Calculated properties

NiFeO$_5$As (C2/c) was studied in HSE06, where its calculated band gap equals 3.2 eV.

w-BN (P6$_3$mc) was studied in DD-r2SCANH, where its excess of the least direct gap over the band gap by DD-r2SCANH equals 3.50 eV.

Within r2SCAN+rVV10, PtI$_3$Cl (P$\bar{1}$) is found to have a formation energy of -0.3 eV per atom.

Within r2SCAN+rVV10, SmCsS$_2$ (P6$_3$/mmc) is found to have a density of 4.83 g/cm³ and an energy above competing phases of -156 meV/atom.